Calculated properties

formula; space group; case; theory; remark; result
NbWMo3; Fmm2; -1% biaxial strain in the (001) plane; GGA-PBEsol; -; "longest Mo bond length in the first coordination shell 3.201 angstrom; strain perpendicular to the (001) plane 0.923 %"
Cd2Mg2SSeTe2; Pmm2; -1% biaxial strain in the (001) plane; GGA-PBEsol; doubtful; harmonic mean of the directional hole effective masses 0.292 m₀
Cs2O6IBr; Cm; -; GW (G0W0@PBE); -; calculated minimum vertical band gap 5.199 eV
Li2TaNbO6; R-3; -; SevenNet-l3i5 (machine-learned potential); without LO-TO splitting; maximum zone-center phonon frequency (no LO-TO splitting) 863 cm-1